Simulation summary

compound, symmetry, method, enthalpy of mixing ΔH_mix from the Immm end members Ba2Au2Sn and Sr2Au2Sn [meV/atom]
BaSrAu2Sn, C2, PET-MAD-S 1.6 (machine-learned potential), 12.90